First-principles data

bare Mo(110) vs. amorphous Si₃N₄ (4.3 nm⁻² NH₂, 4.3 nm⁻² NH), initial uptake of MoCl5 after the inhibitor ethanol (100 Pa; a layer with a one-molecule gap in each cell wherever it stays), precursor gas at 10 Pa / transition-state theory on rev-vdW-DF2//r2SCAN+rVV10 (no better than guessing on published processes) (remark: this method missed its lab check on sticking probabilities; first steps on ideal surfaces, not a film's selectivity; one patch of a glass that a learned potential made; the slab has a lower form; this approach missed its lab check on selectivity; uptake on Mo(110) is rough; uptake on Si3N4 is rough) / log10 of the uptake rate on Mo(110) over that on Si3N4 (250 °C): 0.0 / log10 of the uptake rate on Mo(110) over that on Si3N4 (400 °C): 0.5